Q: What does PW91 give for V_P^× (site 3 of 3) in Al2PAs (space group No. 8) (36-atom supercell, referenced to the pure elements) (remark: doubtful: it includes the strain energy of another functional's geometry)?
A: The defect formation energy is 3.96 eV.

Q: What does PBEsol+D3(BJ) give for Mg substituting for Al in Ga2AlP2As (space group P3m1) (1 in 4) (remark: doubtful)?
A: The cell spin magnetic moment is 0.000 μB and the largest on-site spin moment is 0.000 μB.

Task: estimate the DFT (PBEsol) result for the (100) face of aluminum tantalate (AlTaO4) (space group No. 12) (film thickness 17.4 Å).
Answer: average nearest-neighbor distance ⟨dNN⟩ 1.865 Å, slab thickness between the outermost nuclei 16.02 Å and minimum nearest-neighbour distance 1.797 Å

Task: estimate the rev-vdW-DF2 result for an atomically thin sheet of Sn2SSe (space group No. 26) (2L).
Answer: hole eff. mass (directional harmonic avg.) 0.289 m_0